Simulation summary

With transition-state theory on r²SCAN+rVV10, we obtain for the reaction Hf(NEtMe)4 → HfC12H32N4(H)* (in which the surface's O-H bond parts, with what it took from the surface in brackets; Hf(NEtMe)4 = tetrakis(ethylmethylamido)hafnium) at a full inhibitor layer of ethanol (bound by EtOH + OH* → C2H5O* + H2O; 5.9 per nm²), less one molecule per cell, on a-HfO2 with an OH site density of 6.7 sites/nm² (supercell area 1.19 nm², p_gas = 10 Pa) (remark: not checked against measurements; an unconfirmed saddle; crowded by its periodic images; one patch of a glass that a learned potential made; with estimated vibrations) an Arrhenius activation energy of the surface reaction starting from the adsorbed state at 250 °C of 0.67 eV, a log10(A / s⁻¹) for the reaction from the adsorbed state at 250 °C of 12.0, a log10 k_fwd (k_fwd in s⁻¹, adsorbed reactant) at 250 °C of 5.6 and a log10(forward TOF / s⁻¹) at 250 °C, without the back reaction of -2.8.